Calculated properties

trigonal calcium difluoride (P-31m, No. 162) by r2SCAN+U → net moment 0.00 μB per atom
HfNbSe4 (P63/mmc) by r2SCAN+rVV10 (remark: the magnetic order is undecided) → net moment 0.15 μB per atom
monoclinic PtV₂Te₃ (C2/m, No. 12) by r2SCAN+rVV10 → net moment 0.00 μB per atom
trigonal Zr₃Cd₂B₄ (P-3m1, No. 164) by r²SCAN → net moment 0.00 μB per atom
monoclinic Sr₂YGaO₅ (Cc, No. 9) by r2SCAN+U → net moment 0.00 μB per atom
rhombohedral Ti₈Si (R32, No. 155) by r²SCAN → net moment 0.14 μB per atom
ScAg2Sn (P63/mmc) by r²SCAN → net moment 0.00 μB per atom
orthorhombic AuHfO₃ (Pmmm, No. 47) by r²SCAN → net moment 0.00 μB per atom
Zn3InAlN4 (Pc) by r²SCAN → net moment 0.00 μB per atom
monoclinic PtTiF₇ (C2, No. 5) by r2SCAN+rVV10 → net moment 0.00 μB per atom
hexagonal Mo₂MnIr₉ (P6₃/mmc, No. 194) by r2SCAN+rVV10 → net moment 0.29 μB per atom
monoclinic cupric selenide (P2₁/c, No. 14) by r2SCAN+rVV10 → net moment 0.00 μB per atom